Relaxed structures from a DFT study of these cases:
- an O vacancy with added SH near the interface of amorphous SiO2 on amorphous InGaZnO4
- an O vacancy near the interface of amorphous SiO2 on amorphous InGaZnO4

They can include metastable forms and reference structures, such as a clean host or a free molecule. Learned potentials proposed many of the starting structures, and made any amorphous part.

A periodic cell (Ga20HIn20O149SSi35Zn20, charge +5), relaxed in r2SCAN:
246
Lattice="11 0 0 0 11 0 0 0 26.3236" pbc="T T T"
Si 9.399 10.208 0.079
O 7.721 10.085 0.237
O 4.601 10.306 0.329
Zn 0.55 5.754 0.395
O 6.742 1.91 0.462
O 1.647 7.447 0.538
O 4.62 3.735 0.599
Ga 6.269 0.18 0.739
O 9.941 0.631 0.662
Zn 8.758 2.196 0.678
O 1.978 2.475 0.657
O 1.831 10.369 0.672
In 5.445 5.763 0.895
O 9.651 5.969 0.957
O 10.119 9.062 0.996
O 6.783 7.428 1.296
In 0.913 0.986 1.666
Zn 2.893 3.84 1.816
Ga 0.903 8.814 1.757
In 8.911 7.595 1.887
O 1.088 4.849 2.112
O 9.137 3.119 2.293
Zn 4.313 9.764 2.413
O 6.009 10.966 2.518
O 4.273 5.654 2.602
O 2.488 8.757 2.778
Ga 10.687 3.834 2.884
O 3.273 0.321 3.116
O 6.028 3.078 3.128
O 10.782 7.715 3.117
O 0.475 10.474 3.13
O 0.648 2.279 3.423
Zn 3.434 7.202 3.433
Zn 6.482 7.521 3.435
O 3.403 3.195 3.558
O 8.104 8.681 3.587
In 4.88 1.481 3.719
Zn 7.843 2.852 3.664
Zn 0.694 6.124 3.718
Ga 5.249 4.596 3.809
O 4.906 8.46 3.867
Zn 7.276 10.444 3.918
O 6.83 5.727 3.968
Ga 2.121 10.217 4.051
O 8.411 0.974 4.355
O 10.27 4.886 4.371
In 10.557 0.783 4.638
Ga 2.282 2.457 4.806
O 2.257 6.481 4.812
In 9.756 8.359 4.913
O 5.751 10.934 5.191
O 1.71 0.762 5.364
O 7.266 3.364 5.583
O 4.697 4.911 5.579
O 2.51 9.253 5.59
Zn 4.818 9.105 5.72
O 4.22 2.175 5.8
In 7.831 5.437 5.779
O 10.14 10.12 5.864
O 1.748 3.77 6.037
Ga 2.911 5.179 5.982
Zn 10.735 4.053 6.083
O 10.207 2.169 6.188
O 0.046 7.29 6.257
In 8.101 1.529 6.385
O 8.377 7.433 6.363
Ga 1.809 7.763 6.412
Ga 4.96 0.734 6.689
Ga 5.473 3.535 6.72
O 5.731 8.045 7.126
In 2.017 10.806 7.233
O 9.403 5.031 7.268
O 2.864 6.47 7.351
O 4.141 10.266 7.364
O 6.187 1.823 7.495
O 6.623 4.932 7.609
Ga 9.923 6.873 7.695
O 7.693 10.555 7.743
Zn 4.98 6.352 7.81
Ga 7.389 8.582 7.758
Zn 9.73 10.115 7.774
O 4.166 4.133 8.099
O 1.657 8.827 8.144
Zn 10.634 1.974 8.161
O 8.673 2.226 8.332
O 0.233 0.162 8.389
O 2.796 1.378 8.476
Ga 8.01 3.978 8.539
Ga 2.639 3.179 8.612
O 9.114 8.368 8.624
O 0.792 3.478 8.708
Ga 6.95 1.006 9.118
O 0.226 6.411 9.064
In 4.707 9.532 9.269
In 2.137 7.212 9.393
O 4.218 7.357 9.485
Ga 10.889 4.71 9.698
O 6.627 8.537 9.738
O 5.278 0.446 9.826
O 6.792 3.024 9.794
Zn 1.022 9.901 9.793
O 9.041 4.767 9.889
Zn 5.167 3.999 9.972
O 3.365 3.261 10.456
O 2.897 9.971 10.479
O 7.987 0.398 10.579
In 3.337 1.074 10.593
O 6.316 5.705 10.587
In 8.403 9.259 10.733
O 10.415 9.915 10.805
Ga 5.479 7.302 10.863
Ga 8.032 5.564 11.241
O 9.898 2.334 11.318
O 0.616 4.843 11.405
Ga 10.529 0.63 11.481
O 1.331 1.109 11.544
In 7.855 2.339 11.467
O 1.786 7.68 11.467
O 8.942 7.116 11.669
Zn 2.404 4.18 11.899
O 4.966 8.678 11.997
In 0.055 6.847 12.196
O 6.025 2.284 12.495
O 8.139 4.242 12.517
S 4.029 5.763 12.46
Zn 10.364 3.755 12.614
In 2.949 9.182 12.554
O 3.741 0.743 12.774
O 7.703 9.394 12.788
O 5.049 4.782 12.999
O 10.028 10.999 13.263
Si 5.136 1.284 13.415
In 1.628 1.305 13.604
O 2.564 3.198 13.584
Zn 8.575 7.822 13.588
O 10.51 8.311 13.621
Ga 5.89 9.139 13.56
Zn 8.041 0.126 13.658
O 10.448 5.465 13.677
O 3.471 6.676 13.691
O 6.067 0.042 13.844
O 1.428 10.169 13.781
In 6.727 3.724 14.045
O 10.9 2.503 14.076
Si 10.845 9.817 14.072
O 8.208 2.012 14.187
O 6.658 7.562 14.297
H 3.248 6.064 14.441
O 4.149 9.264 14.465
O 4.844 2.391 14.673
Si 9.574 2.436 15.018
Si 3.399 3.166 14.977
Si 9.887 5.407 15.192
O 8.696 6.543 15.338
O 9.192 3.959 15.457
O 3.414 4.701 15.547
O 6.451 5.087 15.469
Si 7.024 6.566 15.555
O 10.349 9.961 15.608
O 2.549 2.035 15.846
Si 4.112 9.637 16.063
O 0.113 5.599 16.19
O 9.848 1.46 16.254
O 2.805 10.536 16.423
O 5.454 10.472 16.387
O 7.983 10.676 16.565
Si 9.586 10.913 16.681
O 6.607 7.268 16.938
O 4.173 8.336 17.003
Si 2.629 0.974 17.158
Si 3.597 4.842 17.209
O 4.475 3.505 17.345
Si 6.603 0.043 17.356
O 6.39 1.65 17.527
Si 0.576 5.43 17.725
O 2.085 4.811 17.763
Si 5.241 7.414 17.811
O 4.455 6.006 17.875
O 1.266 1.135 17.964
O 3.875 1.217 18.154
Si 5.081 2.308 18.228
O 10.132 10.661 18.16
O 0.578 6.936 18.3
O 10.558 4.471 18.527
O 6.553 10.414 18.835
Si 0.065 0.715 18.981
O 10.128 1.986 19.318
O 5.723 7.977 19.251
O 2.612 7.995 19.636
O 5.42 2.892 19.681
Si 10.34 3.506 19.816
Si 1.129 7.349 19.752
Si 5.857 9.465 19.941
O 0.66 0.028 20.297
O 4.325 9.856 20.299
O 3.155 4.079 20.392
O 0.162 8.428 20.461
O 1.247 6 20.624
O 0.676 3.476 20.721
O 9.077 4.032 20.707
Si 4.692 3.808 20.798
Si 3.343 8.719 20.897
O 5.37 5.274 20.97
Si 1.784 4.565 21.102
O 6.63 9.581 21.348
Si 0.689 9.74 21.27
O 4.11 7.576 21.766
O 2.202 9.444 21.781
Si 5.098 6.358 22.147
O 4.772 3.003 22.191
Si 8.744 3.937 22.286
O 6.532 6.978 22.529
O 7.392 3.104 22.564
O 10.78 9.997 22.555
O 2.003 4.692 22.692
O 5.993 0.802 22.769
Si 6.69 10.342 22.797
Si 6.008 2.385 23.026
O 10.048 3.302 22.997
O 8.969 8.096 22.953
O 8.269 10.653 23.015
O 8.587 5.409 23.055
Si 7.94 6.903 23.273
Si 9.447 9.616 23.334
O 4.455 5.536 23.422
Si 2.989 5.008 23.909
O 6.086 9.473 24.017
Si 10.548 3.34 24.53
O 5.715 2.728 24.586
O 0.729 2.249 24.712
O 2.983 3.638 24.799
O 2.432 6.264 24.8
O 7.682 6.936 24.904
O 9.783 9.789 24.911
O 2.988 0.878 25.148
O 10.915 4.841 25.085
O 2.9 9.042 25.082
Si 2.217 2.321 25.358
O 9.16 3.085 25.38
In 8.745 5.202 25.616
Si 2.843 7.535 25.717
In 6.314 8.401 25.698
Si 3.069 10.438 25.912
Si 5.918 3.181 26.107
O 4.422 7.298 26.196
O 6.866 4.524 26.261

A periodic cell (Ga20HIn20O149SSi35Zn20, charge +6, net moment 1 μB), relaxed in HSE06:
246
Lattice="11 0 0 0 11 0 0 0 26.3236" pbc="T T T"
Si 9.344 10.229 0.056
O 7.675 10.112 0.239
Zn 0.55 5.819 0.336
O 4.542 10.39 0.337
O 6.684 1.955 0.438
O 1.657 7.502 0.516
O 9.872 0.669 0.605
Zn 8.69 2.237 0.625
O 1.93 2.482 0.622
O 4.583 3.798 0.577
O 1.79 10.417 0.645
Ga 6.217 0.222 0.711
In 5.412 5.804 0.881
O 9.656 6.016 0.962
O 10.1 9.118 0.986
O 6.808 7.44 1.269
In 0.801 1.029 1.575
Ga 0.908 8.877 1.712
Zn 2.866 3.829 1.766
In 8.933 7.642 1.89
O 1.081 4.9 2.06
O 9.091 3.207 2.216
Zn 4.306 9.857 2.419
O 5.997 0.064 2.501
O 4.343 5.77 2.641
Ga 10.63 3.936 2.795
O 2.472 8.832 2.761
O 10.777 7.788 3.119
O 0.447 10.571 3.077
O 3.297 0.37 3.172
O 5.995 3.192 3.153
O 0.562 2.352 3.341
Zn 3.424 7.29 3.441
Zn 6.479 7.595 3.367
O 3.347 3.236 3.527
Zn 7.821 2.944 3.615
O 8.109 8.736 3.569
In 4.853 1.589 3.722
Zn 0.701 6.182 3.659
Zn 7.315 10.541 3.85
Ga 5.306 4.733 3.851
O 4.909 8.529 3.872
O 6.856 5.842 4.04
Ga 2.073 10.29 4.011
O 8.404 1.1 4.318
O 10.26 4.962 4.304
In 10.517 0.837 4.592
Ga 2.092 2.554 4.639
O 2.234 6.554 4.807
In 9.739 8.392 4.913
O 5.841 0.007 5.172
O 1.655 0.876 5.303
O 7.248 3.464 5.593
O 4.683 5.004 5.612
O 2.265 9.35 5.579
Zn 4.989 9.2 5.673
O 4.32 2.273 5.797
In 7.808 5.518 5.844
O 10.022 10.194 5.789
O 1.694 3.838 5.944
Ga 2.875 5.216 5.938
Zn 10.689 4.134 6.018
O 10.199 2.239 6.144
In 8.109 1.658 6.343
O 0.017 7.38 6.302
O 8.34 7.511 6.418
Ga 1.796 7.803 6.415
Ga 5.013 0.805 6.633
Ga 5.465 3.581 6.718
In 2.003 10.882 7.135
O 5.686 8.176 7.244
O 4.104 10.341 7.183
O 9.4 5.101 7.266
O 2.852 6.491 7.336
O 6.242 1.833 7.508
O 6.605 4.979 7.645
Zn 4.933 6.372 7.74
Ga 9.946 6.908 7.742
Zn 9.725 10.157 7.703
O 7.699 10.546 7.743
Ga 7.432 8.611 7.801
Zn 10.652 2.011 8.102
O 4.159 4.133 8.131
O 1.795 8.848 8.188
O 0.248 0.178 8.295
O 8.696 2.267 8.312
O 2.791 1.339 8.507
Ga 2.671 3.138 8.649
Ga 7.98 3.981 8.564
O 9.187 8.423 8.662
O 0.829 3.466 8.754
Ga 6.963 0.875 9.041
In 4.624 9.458 9.013
O 0.259 6.395 9.083
In 2.153 7.201 9.418
O 4.249 7.36 9.492
O 5.28 0.293 9.695
Ga 10.888 4.704 9.714
O 6.723 8.58 9.732
Zn 1.036 9.937 9.705
O 6.771 3.065 9.799
O 9.035 4.772 9.893
Zn 5.162 4.059 9.978
O 7.947 0.386 10.546
O 3.416 3.175 10.479
O 2.896 9.974 10.516
In 3.47 1.002 10.581
O 6.299 5.737 10.742
Ga 5.642 7.419 10.745
In 8.511 9.309 10.74
O 10.508 10.044 10.823
Ga 8.057 5.549 11.284
In 7.835 2.312 11.39
O 9.871 2.305 11.377
O 0.6 4.751 11.432
O 1.823 7.625 11.494
Ga 10.653 0.695 11.602
O 1.411 1.394 11.7
O 9.03 7.059 11.706
Zn 2.041 3.472 11.82
O 4.974 8.469 12.088
In 0.142 6.755 12.282
O 8.139 4.187 12.527
In 2.989 9.148 12.527
O 6.088 2.248 12.561
S 3.786 5.641 12.575
Zn 10.269 3.72 12.683
O 3.812 0.692 12.774
O 7.743 9.362 12.755
O 4.889 4.808 13.064
O 10.076 10.961 13.312
Si 5.185 1.229 13.448
Zn 8.627 7.795 13.583
O 10.562 8.274 13.639
Ga 5.93 9.073 13.575
Zn 8.08 0.077 13.692
O 2.627 3.123 13.681
O 10.462 5.407 13.726
In 1.687 1.24 13.806
O 2.996 6.29 13.769
O 1.466 10.139 13.781
O 6.103 10.973 13.86
O 10.93 2.45 14.131
In 6.843 3.61 14.118
Si 10.889 9.771 14.107
O 8.255 1.951 14.284
O 6.763 7.579 14.371
O 4.175 9.153 14.473
H 3.092 5.697 14.603
O 4.903 2.324 14.719
Si 9.627 2.378 15.096
Si 3.464 3.077 15.072
Si 9.931 5.355 15.249
O 6.475 5.069 15.39
O 8.751 6.484 15.396
O 9.234 3.906 15.515
O 3.422 4.636 15.606
Si 7.092 6.521 15.584
O 10.398 9.913 15.642
O 2.6 1.898 15.879
Si 4.159 9.517 16.077
O 0.179 5.552 16.207
O 9.911 1.395 16.317
O 5.491 10.371 16.396
O 2.855 10.412 16.461
O 8.017 10.635 16.577
Si 9.619 10.848 16.724
O 6.672 7.149 16.993
O 4.242 8.204 16.995
Si 2.67 0.837 17.212
O 4.419 3.386 17.318
Si 3.613 4.785 17.273
Si 6.627 10.976 17.364
O 6.387 1.582 17.53
O 2.109 4.821 17.818
Si 0.592 5.418 17.759
Si 5.304 7.317 17.848
O 4.537 5.894 17.93
O 1.3 1.011 17.986
O 3.907 1.113 18.198
Si 5.083 2.233 18.241
O 10.145 10.591 18.205
O 0.544 6.928 18.31
O 10.575 4.436 18.523
O 6.585 10.354 18.839
Si 0.08 0.656 19.01
O 10.169 1.951 19.293
O 5.76 7.926 19.271
O 2.584 7.984 19.622
O 5.405 2.894 19.656
Si 10.349 3.467 19.807
Si 1.105 7.341 19.759
Si 5.867 9.424 19.945
O 0.656 0.009 20.346
O 4.327 9.81 20.253
O 3.147 4.074 20.402
O 0.156 8.415 20.492
O 1.231 5.979 20.602
O 0.672 3.46 20.727
O 9.06 3.975 20.659
Si 4.684 3.795 20.794
Si 3.339 8.694 20.873
O 5.376 5.251 20.971
Si 1.77 4.557 21.103
Si 0.702 9.715 21.305
O 6.605 9.581 21.359
O 4.099 7.546 21.73
O 2.223 9.425 21.779
Si 5.088 6.343 22.133
O 4.762 2.971 22.168
Si 8.722 3.938 22.238
O 7.374 3.112 22.541
O 6.504 6.984 22.532
O 10.816 9.961 22.607
O 1.977 4.72 22.689
O 6.006 0.809 22.803
Si 6.706 10.355 22.793
O 8.576 5.424 22.946
O 8.949 8.102 22.91
O 8.292 10.663 22.949
Si 6.002 2.394 23.02
O 10.022 3.32 22.966
Si 7.939 6.894 23.221
Si 9.438 9.608 23.312
O 4.434 5.532 23.403
Si 2.966 5.034 23.899
O 6.135 9.496 24.032
Si 10.509 3.393 24.495
O 5.692 2.785 24.565
O 0.68 2.295 24.693
O 2.943 3.667 24.79
O 2.437 6.296 24.799
O 7.705 6.919 24.858
O 9.703 9.768 24.901
O 2.934 0.908 25.107
O 10.869 4.892 25.052
O 2.896 9.086 25.068
Si 2.17 2.347 25.32
O 9.125 3.15 25.351
In 8.727 5.236 25.649
Si 2.854 7.581 25.695
In 6.367 8.386 25.666
Si 3.037 10.486 25.893
Si 5.879 3.235 26.085
O 4.433 7.344 26.17
O 6.831 4.568 26.261

A periodic cell (Ga20HIn20O149SSi35Zn20, charge +6, net moment 1 μB), relaxed in HSE06:
246
Lattice="11 0 0 0 11 0 0 0 26.3236" pbc="T T T"
Si 9.35 10.226 0.053
O 7.679 10.108 0.237
Zn 0.538 5.808 0.347
O 4.548 10.377 0.337
O 6.692 1.947 0.468
O 1.651 7.489 0.517
O 9.883 0.659 0.614
Zn 8.698 2.225 0.643
O 1.929 2.48 0.633
O 4.581 3.782 0.591
Ga 6.223 0.212 0.724
O 1.791 10.408 0.652
In 5.409 5.796 0.885
O 9.644 6.014 0.96
O 10.102 9.108 0.979
O 6.797 7.439 1.27
In 0.816 1.018 1.596
Ga 0.903 8.864 1.712
Zn 2.865 3.829 1.783
In 8.92 7.643 1.884
O 1.069 4.89 2.072
O 9.094 3.185 2.24
Zn 4.301 9.849 2.421
O 5.991 0.054 2.51
O 4.324 5.745 2.635
Ga 10.63 3.921 2.817
O 2.461 8.823 2.764
O 10.767 7.78 3.114
O 0.445 10.562 3.099
O 3.281 0.369 3.155
O 5.991 3.176 3.168
O 0.567 2.341 3.365
Zn 3.419 7.277 3.429
Zn 6.477 7.6 3.384
O 3.342 3.226 3.544
Zn 7.815 2.929 3.631
O 8.104 8.745 3.562
In 4.84 1.578 3.733
Zn 0.689 6.177 3.667
Ga 5.3 4.723 3.85
O 4.897 8.519 3.865
Zn 7.288 10.536 3.881
O 6.85 5.835 4.022
Ga 2.08 10.281 4.02
O 10.252 4.955 4.321
O 8.398 1.083 4.358
In 10.519 0.829 4.611
Ga 2.095 2.546 4.665
O 2.229 6.551 4.8
In 9.735 8.399 4.902
O 5.785 10.988 5.17
O 1.67 0.857 5.324
O 7.26 3.473 5.6
O 4.687 5.008 5.612
O 2.385 9.336 5.579
Zn 4.869 9.2 5.68
O 4.328 2.282 5.816
In 7.809 5.526 5.829
O 10.068 10.178 5.81
Ga 2.878 5.224 5.935
O 1.7 3.842 5.956
Zn 10.698 4.138 6.035
O 10.221 2.239 6.16
O 0.019 7.377 6.285
In 8.133 1.684 6.37
O 8.328 7.521 6.37
Ga 1.796 7.813 6.407
Ga 5.024 0.811 6.647
Ga 5.474 3.595 6.731
O 5.668 8.184 7.231
In 2.021 10.889 7.166
O 9.396 5.114 7.274
O 2.85 6.503 7.33
O 4.111 10.371 7.252
O 6.263 1.841 7.511
O 6.622 5 7.648
Zn 4.926 6.38 7.744
Ga 9.964 6.91 7.739
Ga 7.421 8.612 7.743
Zn 9.736 10.16 7.721
O 7.703 10.548 7.762
Zn 10.679 2.03 8.129
O 4.18 4.167 8.142
O 1.749 8.857 8.159
O 0.256 0.192 8.32
O 8.724 2.295 8.33
O 2.788 1.402 8.509
Ga 8.018 4.019 8.561
O 9.155 8.402 8.63
Ga 2.676 3.2 8.668
O 0.837 3.512 8.749
Ga 6.958 0.902 9.06
O 0.271 6.417 9.081
In 4.684 9.478 9.061
In 2.161 7.238 9.412
O 4.253 7.333 9.504
O 5.286 0.347 9.735
Ga 10.93 4.734 9.748
O 6.691 8.555 9.729
Zn 1.045 9.936 9.724
O 6.796 3.099 9.792
O 9.072 4.78 9.923
Zn 5.186 4.089 10.003
O 2.951 9.966 10.442
O 3.426 3.248 10.502
O 7.965 0.406 10.555
In 3.413 1.048 10.559
In 8.479 9.284 10.687
Ga 5.625 7.38 10.769
O 10.46 9.966 10.778
O 6.301 5.711 10.865
Ga 8.088 5.543 11.323
In 7.879 2.348 11.366
O 9.924 2.282 11.369
Ga 10.624 0.622 11.54
O 0.686 4.82 11.456
O 1.789 7.712 11.47
O 1.414 1.103 11.601
O 9.033 7.069 11.726
Zn 2.433 4.04 11.951
O 4.969 8.473 12.086
In 0.155 6.795 12.315
O 8.213 4.161 12.536
O 3.731 5.536 12.539
In 2.984 9.23 12.462
O 6.11 2.346 12.566
Zn 10.389 3.698 12.642
O 3.834 0.746 12.74
O 7.717 9.374 12.693
O 10.097 10.947 13.294
Si 5.202 1.295 13.419
Ga 5.927 9.143 13.544
Zn 8.107 0.063 13.603
Zn 8.62 7.85 13.567
In 1.709 1.256 13.654
O 2.647 3.134 13.663
O 10.428 5.388 13.718
S 3.563 6.442 13.705
O 10.544 8.284 13.676
O 6.125 0.035 13.808
O 1.492 10.135 13.799
O 10.979 2.457 14.132
O 2.014 6.411 14.098
Si 10.915 9.78 14.118
In 7.002 3.549 14.175
O 8.312 1.885 14.282
O 6.803 7.726 14.437
O 4.19 9.232 14.454
O 4.915 2.36 14.708
H 1.809 5.845 14.874
Si 9.678 2.34 15.085
Si 3.457 3.069 15.073
O 6.337 5.176 15.061
Si 9.892 5.319 15.23
O 8.706 6.421 15.411
O 9.184 3.861 15.483
Si 7.051 6.531 15.527
O 3.392 4.591 15.647
O 10.42 9.928 15.649
O 2.62 1.89 15.877
Si 4.189 9.561 16.065
O 0.171 5.469 16.183
O 9.954 1.399 16.334
O 5.518 10.417 16.382
O 2.871 10.409 16.489
O 8.045 10.648 16.607
Si 9.646 10.851 16.738
O 4.293 8.213 16.927
O 6.629 6.98 16.997
Si 2.683 0.847 17.212
Si 3.581 4.746 17.301
O 4.487 3.421 17.398
Si 6.65 10.992 17.375
O 6.419 1.597 17.559
O 2.063 4.725 17.831
Si 0.564 5.357 17.761
Si 5.274 7.289 17.834
O 1.321 1.028 18.003
O 4.409 5.931 17.953
O 3.925 1.119 18.196
O 10.18 10.579 18.212
Si 5.108 2.225 18.283
O 0.546 6.881 18.273
O 10.517 4.413 18.524
O 6.58 10.351 18.839
Si 0.105 0.648 19.021
O 5.759 7.919 19.237
O 10.17 1.926 19.312
O 2.58 7.974 19.58
O 5.42 2.824 19.727
Si 1.106 7.32 19.721
Si 10.325 3.446 19.821
Si 5.859 9.409 19.933
O 4.317 9.789 20.238
O 3.147 4.036 20.412
O 0.152 8.395 20.449
O 0.679 10.992 20.353
O 1.247 5.965 20.573
O 0.658 3.461 20.725
O 9.038 3.945 20.677
Si 4.679 3.755 20.827
Si 3.333 8.664 20.847
O 5.377 5.21 20.979
Si 1.771 4.545 21.098
O 6.592 9.558 21.35
Si 0.699 9.68 21.29
O 4.098 7.51 21.69
O 2.215 9.37 21.768
Si 5.086 6.318 22.125
O 4.739 2.957 22.217
Si 8.707 3.914 22.258
O 6.5 6.966 22.521
O 7.359 3.091 22.565
O 10.809 9.92 22.588
O 1.97 4.72 22.683
O 5.997 0.786 22.802
Si 6.7 10.332 22.785
O 8.943 8.078 22.921
O 8.287 10.639 22.933
Si 5.99 2.367 23.045
O 10.012 3.3 22.979
O 8.563 5.403 22.962
Si 7.925 6.876 23.227
Si 9.433 9.588 23.308
O 4.426 5.526 23.404
Si 2.957 5.029 23.898
O 6.133 9.469 24.022
Si 10.505 3.38 24.507
O 5.69 2.741 24.595
O 0.679 2.286 24.703
O 2.935 3.666 24.794
O 2.427 6.295 24.79
O 7.683 6.903 24.862
O 9.705 9.774 24.894
O 2.936 0.904 25.119
O 10.864 4.881 25.057
O 2.892 9.08 25.073
Si 2.169 2.344 25.332
O 9.123 3.138 25.366
In 8.719 5.225 25.651
Si 2.846 7.572 25.695
In 6.354 8.381 25.672
Si 3.038 10.479 25.9
Si 5.879 3.217 26.107
O 4.424 7.331 26.171
O 6.826 4.556 26.267

A periodic cell (Ga20HIn20O149SSi35Zn20, charge +5), relaxed in HSE06:
246
Lattice="11 0 0 0 11 0 0 0 26.3236" pbc="T T T"
Si 9.357 10.185 0.058
O 7.685 10.054 0.213
O 4.551 10.331 0.336
Zn 0.535 5.758 0.375
O 6.69 1.895 0.455
O 1.638 7.448 0.539
O 9.87 0.621 0.624
O 1.943 2.425 0.637
O 4.579 3.722 0.611
Ga 6.234 0.158 0.707
Zn 8.7 2.197 0.673
O 1.798 10.364 0.667
In 5.394 5.744 0.897
O 9.643 6 0.943
O 10.098 9.077 0.999
O 6.785 7.391 1.271
In 0.812 0.955 1.613
Zn 2.819 3.746 1.85
Ga 0.897 8.813 1.767
In 8.911 7.605 1.881
O 1.053 4.82 2.087
O 9.024 3.247 2.223
Zn 4.315 9.753 2.406
O 6.024 10.969 2.494
O 4.31 5.659 2.643
Ga 10.629 3.815 2.839
O 2.486 8.745 2.772
O 10.772 7.699 3.109
O 0.484 10.444 3.13
O 3.316 0.28 3.157
O 6.007 3.087 3.169
O 0.464 2.203 3.276
Zn 3.434 7.204 3.443
Zn 6.494 7.532 3.411
O 3.347 3.127 3.584
O 8.113 8.694 3.566
In 4.888 1.47 3.684
Zn 7.837 2.874 3.662
Zn 0.686 6.092 3.694
Ga 5.302 4.631 3.837
O 4.915 8.454 3.854
Zn 7.306 10.481 3.892
O 6.853 5.753 4.002
Ga 2.121 10.212 4.041
O 8.417 1.02 4.365
O 10.289 4.846 4.36
In 10.576 0.803 4.627
O 2.244 6.473 4.807
In 9.771 8.375 4.887
Ga 2.455 2.433 5.009
O 5.759 10.956 5.169
O 1.71 0.781 5.383
O 7.27 3.403 5.61
O 4.699 4.896 5.591
O 2.512 9.27 5.587
Zn 4.832 9.13 5.689
O 4.234 2.176 5.836
In 7.835 5.465 5.801
O 10.116 10.14 5.819
Ga 2.918 5.201 5.979
O 1.782 3.78 6.109
Zn 10.744 4.037 6.07
O 10.23 2.16 6.208
O 0.059 7.331 6.242
O 8.403 7.452 6.337
In 8.137 1.582 6.386
Ga 1.82 7.785 6.409
Ga 5.004 0.73 6.681
Ga 5.492 3.565 6.765
O 5.774 8.088 7.091
O 9.394 5.043 7.258
O 2.917 6.504 7.323
In 2.029 10.806 7.262
O 4.152 10.285 7.351
O 6.212 1.838 7.477
O 6.629 4.981 7.63
Ga 9.957 6.872 7.677
Ga 7.436 8.615 7.71
Zn 9.774 10.118 7.742
O 7.722 10.577 7.734
Zn 5.001 6.411 7.757
O 4.173 4.14 8.12
Zn 10.657 1.95 8.188
O 1.714 8.813 8.152
O 8.685 2.26 8.339
O 0.27 0.135 8.39
O 2.807 1.388 8.493
Ga 8.036 4.016 8.538
Ga 2.651 3.184 8.643
O 9.148 8.37 8.595
O 0.804 3.446 8.78
O 0.295 6.328 8.952
Ga 6.949 1.022 9.093
In 4.703 9.553 9.243
In 2.177 7.149 9.354
O 4.263 7.383 9.473
Ga 10.913 4.713 9.738
O 6.671 8.569 9.689
O 5.278 0.457 9.781
O 6.784 3.081 9.769
O 9.054 4.792 9.91
Zn 1.02 9.731 9.861
Zn 5.164 4.072 10.011
O 3.393 3.276 10.479
O 2.963 9.992 10.513
O 7.928 0.453 10.582
In 3.354 1.086 10.592
In 8.417 9.325 10.691
O 6.301 5.699 10.806
Ga 5.599 7.353 10.776
O 10.367 10.023 10.758
O 1.481 7.911 11.198
Ga 8.08 5.574 11.305
O 9.909 2.335 11.355
In 7.867 2.399 11.396
O 0.651 4.866 11.441
Ga 10.599 0.665 11.511
O 1.381 1.145 11.582
O 8.979 7.118 11.707
Zn 2.495 4.207 11.928
O 5.049 8.577 12.009
O 3.557 5.876 12.086
In 0.115 6.825 12.297
O 8.199 4.212 12.533
In 2.929 9.088 12.48
O 6.093 2.452 12.567
Zn 10.409 3.739 12.639
O 7.72 9.439 12.709
O 3.808 0.881 12.759
O 10.095 0.013 13.282
Si 5.191 1.392 13.417
S 3.419 6.736 13.38
Ga 5.931 9.214 13.527
Zn 8.105 0.13 13.579
In 1.734 1.316 13.616
O 2.633 3.248 13.626
Zn 8.612 7.898 13.562
O 10.529 8.341 13.646
O 10.36 5.436 13.713
O 6.121 0.131 13.777
O 1.485 10.184 13.78
O 1.913 6.397 13.917
O 10.986 2.51 14.131
Si 10.909 9.836 14.093
In 7.004 3.62 14.19
O 8.312 1.94 14.271
O 6.807 7.769 14.418
O 4.253 9.312 14.47
H 1.952 5.737 14.638
O 4.904 2.459 14.708
Si 3.442 3.181 15.032
Si 9.68 2.389 15.075
O 6.34 5.221 15.111
Si 9.866 5.366 15.237
O 8.693 6.475 15.45
O 9.166 3.901 15.487
Si 7.037 6.596 15.53
O 3.377 4.692 15.623
O 10.401 9.97 15.625
O 2.608 2.011 15.858
Si 4.218 9.664 16.061
O 0.137 5.494 16.196
O 9.957 1.444 16.325
O 2.893 10.528 16.443
O 5.541 10.524 16.394
O 8.059 10.698 16.664
Si 9.661 10.894 16.73
O 6.6 7.08 16.987
O 4.279 8.355 16.984
Si 2.696 0.956 17.174
Si 3.579 4.833 17.268
Si 6.661 0.072 17.406
O 4.534 3.543 17.388
O 6.452 1.682 17.574
O 2.068 4.751 17.825
Si 0.567 5.378 17.754
Si 5.252 7.382 17.833
O 4.367 6.038 17.938
O 1.346 1.104 17.999
O 3.937 1.231 18.159
O 10.236 10.608 18.189
Si 5.127 2.326 18.257
O 0.561 6.897 18.288
O 10.528 4.437 18.54
O 6.548 10.433 18.874
Si 0.141 0.681 19.007
O 5.755 7.976 19.25
O 10.183 1.939 19.317
O 2.591 7.989 19.617
O 5.43 2.883 19.721
Si 1.115 7.335 19.735
Si 10.333 3.46 19.824
Si 5.849 9.458 19.953
O 0.712 0.01 20.337
O 4.309 9.823 20.292
O 3.145 4.061 20.425
O 0.153 8.416 20.445
O 1.244 5.989 20.605
O 0.659 3.476 20.737
O 9.04 3.941 20.683
Si 4.679 3.784 20.832
Si 3.331 8.685 20.886
O 5.369 5.241 20.998
Si 1.769 4.561 21.111
Si 0.694 9.704 21.282
O 6.6 9.57 21.367
O 4.097 7.537 21.737
O 2.197 9.384 21.797
O 4.745 2.963 22.21
Si 5.08 6.334 22.156
Si 8.71 3.898 22.263
O 7.361 3.075 22.568
O 6.5 6.967 22.553
O 10.772 9.955 22.558
O 1.967 4.712 22.698
O 5.982 0.777 22.814
Si 6.681 10.321 22.816
O 8.948 8.068 22.93
Si 5.985 2.36 23.045
O 10.009 3.277 22.988
O 8.565 5.389 22.961
O 8.264 10.625 23.002
Si 7.934 6.862 23.241
Si 9.431 9.579 23.322
O 4.42 5.522 23.423
Si 2.956 5.001 23.916
O 6.096 9.453 24.041
Si 10.504 3.342 24.519
O 5.683 2.727 24.594
O 0.684 2.252 24.705
O 2.941 3.625 24.79
O 2.417 6.253 24.819
O 7.695 6.878 24.874
O 9.749 9.74 24.902
O 2.935 0.859 25.117
O 10.862 4.84 25.072
O 2.884 9.035 25.087
Si 2.175 2.304 25.341
O 9.122 3.091 25.374
In 8.713 5.179 25.666
Si 2.831 7.533 25.722
In 6.34 8.334 25.676
Si 3.034 10.438 25.909
Si 5.873 3.174 26.115
O 4.412 7.289 26.192
O 6.816 4.517 26.268
